Calculated properties

* HfO2/SiO2 bilayer on (001) silicon, Si atom (bonded to 3 O at 1.61 to 1.70 Å and 1 Si at 2.38 Å; 1.1 Å from the defect's centre; 1.2 Å into the amorphous SiO2 from the SiO2/HfO2 interface nearest the channel's upper face) at an O vacancy (charge 0; 1.6 Å into the amorphous SiO2 from the SiO2/HfO2 interface nearest the channel's upper face) in a stack: HSE06 ΔSCF (remark: atoms' shifts narrowly missed their lab check; one small model of the interface; the frozen core made Si's shifts 12% too large in test molecules) Si 2p binding energy shift with respect to the same atom without the defect -0.38 eV
* SiO2/Si(110) stack, Si atom (bonded to 3 Si at 2.35 to 2.42 Å; 2.1 Å from the defect's centre; 8.8 Å into the Si from the interface) at a Si vacancy (charge -2; 8.6 Å into the Si from the interface) in a stack: HSE06 ΔSCF (remark: atoms' shifts narrowly missed their lab check; one small model of the interface; the frozen core made Si's shifts 12% too large in test molecules) Si 2p binding energy shift with respect to the same atom without the defect -0.97 eV
* amorphous SiO2 on amorphous InGaZnO4 (model 2), Si atom (bonded to 4 O at 1.59 to 1.68 Å; 2.3 Å from the defect's centre; 2.5 Å into the amorphous SiO2 from the interface) at interstitial H (charge +1; 2.8 Å into the amorphous SiO2 from the interface) in a stack: HSE06 ΔSCF (remark: atoms' shifts narrowly missed their lab check; one small model of the interface; the frozen core made Si's shifts 12% too large in test molecules) core-level shift (CLS) of Si 2p from its mean binding energy inside the pristine (defect-free) amorphous SiO2 0.52 eV
* Si3N4 with an overlayer of SiO2, added Si atom (bonded to 1 H at 1.45 Å, 2 N at 1.71 Å and 1 Si at 2.29 Å; 5.8 Å into the amorphous Si3N4 from the interface) at interstitial Si (charge -2; 5.8 Å into the amorphous Si3N4 from the interface) in a stack: PBEsol ΔSCF on HSE06 geometries (remark: atoms' shifts narrowly missed their lab check; one small model of the interface; includes a wider rearrangement of the stack; a bond of the stack has broken; the frozen core made Si's shifts 12% too large in test molecules) core-level shift (CLS) of Si 2p from its mean binding energy inside the pristine (defect-free) amorphous Si3N4 -2.32 eV, Si 2p initial-state shift with respect to the average binding energy in the interior of the amorphous Si3N4 without the defect -2.11 eV, Si 2p final-state shift, referenced to the mean peak position in the interior of the pristine amorphous Si3N4 -0.21 eV
* SiO2/strained-Si0.75Ge0.25(001) (in-plane lattice constant of Si), Si atom (bonded to 3 Si at 2.32 to 2.36 Å and 1 Ge at 2.39 Å; 3.8 Å from the defect's centre; 7.8 Å into the Si0.75Ge0.25 from the interface) at a Ge vacancy (charge -1; spin moment 1 μB; 7.7 Å into the Si0.75Ge0.25 from the interface) in a stack: r²SCAN ΔSCF on HSE06 geometries (remark: atoms' shifts narrowly missed their lab check; one small model of the interface; the alloy is an ordered stand-in; the mean of any spin-split line; the frozen core made Si's shifts 12% too large in test molecules) Si 2p binding energy shift with respect to the same atom without the defect -0.55 eV
* monoclinic HfO2(001) on amorphous SiO2, Si atom (bonded to 3 O at 1.70 to 1.91 Å; 0.0 Å from the defect's centre; 1.4 Å into the amorphous SiO2 from the interface) at a regular Si atom (as a self-trapping site) (charge -2; 1.4 Å into the amorphous SiO2 from the interface) in a stack: PBEsol ΔSCF on HSE06 geometries (remark: atoms' shifts narrowly missed their lab check; one small model of the interface; atoms move off their sites; the frozen core made Si's shifts 12% too large in test molecules) core-level shift (CLS) of Si 2p from its mean binding energy inside the pristine (defect-free) amorphous SiO2 -2.35 eV, Si 2p initial-state shift with respect to the average binding energy in the interior of the amorphous SiO2 without the defect -1.72 eV, Si 2p final-state shift, referenced to the mean peak position in the interior of the pristine amorphous SiO2 -0.63 eV
* Si3N4 on the polar planes of Al0.25Ga0.75N, Si atom (bonded to 4 N at 1.65 to 1.86 Å; 3.3 Å from the defect's centre; 5.1 Å into the amorphous Si3N4 from the interface at the metal face (0001) of Al0.25Ga0.75N) at interstitial H (charge +1; 4.7 Å into the amorphous Si3N4 from the interface at the N face (000-1) of Al0.25Ga0.75N) in a stack: HSE06 ΔSCF (remark: atoms' shifts narrowly missed their lab check; one small model of the interface; the frozen core made Si's shifts 12% too large in test molecules) core-level shift (CLS) of Si 2p from its mean binding energy inside the pristine (defect-free) amorphous Si3N4 0.69 eV
* 4H-SiC, Be replacing C, 4H polytype, charge +4, on the C site with 4 Si at 1.89 Å, atom: Si with 3 C at 1.82 to 1.89 Å and 1 Be at 2.32 Å, 2.1 Å from the defect: r²SCAN ΔSCF (remark: such values missed their lab check; the frozen core may make Si's shifts 10 to 20% too large) ΔE_B(Si 2p) relative to the same site in the perfect lattice 1.85 eV, ΔE_B(Si 2p) relative to the perfect-crystal Si site average 1.87 eV, initial-state component of the silicon 2p XPS chemical shift, referenced to the same crystallographic site in the defect-free host 2.24 eV, final-state contribution to the Si 2p core-level shift relative to the same site in the perfect crystal -0.39 eV